Calculations on (CH3)2NNH2(a) → N(CH3)2(a) + NH2(a) on Ru(0001) precovered with 2.9 × 10¹⁴ CH2CHCH2/cm² (1.02 nm² cell) with harmonic transition-state theory on RPBE//rev-vdW-DF2 (remark: any barrier to entering the layer is left out; may be too fast, as any rise to the separated fragments isn't counted) yield a log10 of the probability of reaction per impinging gas molecule at 300 °C, provided the layer does not block it of -15.0.